## the reaction CH2CH* → CH2C* + H* on Mo/Si-terminated tetragonal MoSi2(110)
harmonic transition-state theory on rev-vdW-DF2 results
remark: this method missed its lab check on barriers
log10 k_fwd (s⁻¹) at 200 °C: 8.8
log10 k_fwd (s⁻¹) at 300 °C: 9.6
log10 k_fwd (s⁻¹) at 400 °C: 10.1
common logarithm of the rate constant of the back reaction in s⁻¹ per site, at 300 °C and unit coverages: 5.5

## MoF6(ads) → MoF5(ads) + F(ads) on Mo(110) at a H precoverage of 5.3 nm⁻², lateral cell area: 1.12 nm²
harmonic transition-state theory on RPBE//rev-vdW-DF2 results
remark: DFT didn't follow the whole path; the saddle is mainly another motion than the bond's breaking; may be too fast, as any rise to the separated fragments isn't counted; further bonds break past the saddle
log10 k_fwd (s⁻¹) at 200 °C: 3.8
log10 k_fwd (s⁻¹) at 300 °C: 5.2
log10 k_fwd (s⁻¹) at 400 °C: 6.2

## reaction Cu(P(CH3)3)(Cp)* → Cu(Cp)* + P(CH3)3* on Al-terminated θ-CuAl2(001)
harmonic transition-state theory on RPBE//rev-vdW-DF2 results
log10 k_fwd (s⁻¹) at 200 °C: 8.2
log10 k_fwd (s⁻¹) at 300 °C: 9.0
log10 k_fwd (s⁻¹) at 400 °C: 9.5
common logarithm of the rate constant of the back reaction in s⁻¹ per site, at 300 °C and unit coverages: 2.9
log₁₀ of the surface reaction probability per collision from the gas phase at 300 °C: -5.3

## the reaction Mo((CH3)3CN)2(N(CH3)2)2* → Mo((CH3)3CN)(N(CH3)2)2* + (CH3)3CN* on Mo/N-terminated β-Mo2N(001)
harmonic transition-state theory on rev-vdW-DF2 results
remark: this method missed its lab check on barriers; the program warned about an electronic state
log10 k_fwd (s⁻¹) at 200 °C: 0.0
log10 k_fwd (s⁻¹) at 300 °C: 2.3
log10 k_fwd (s⁻¹) at 400 °C: 4.0
common logarithm of the rate constant of the back reaction in s⁻¹ per site, at 300 °C and unit coverages: -0.2
log₁₀ of the surface reaction probability per collision from the gas phase at 300 °C: 0.0